Simulation summary

Crystal & System & Functional & Remark & Surface stress f along the 2.96 Å cell axis (f > 0 for tension) [N/m] & Surface stress in the in-plane direction orthogonal to the 2.96 Å edge of the surface cell (positive values tensile) [N/m] & Absolute shear surface stress along the 2.96 Å lattice vector [N/m] \\
\hline
(100) slab in vacuum with 12 cation layers cleaved from bulk rock-salt MgO (space group Fm-3m) & unpassivated & r2SCAN+rVV10 & not checked against measurements & 3.45 & 3.45 & 0.00 \\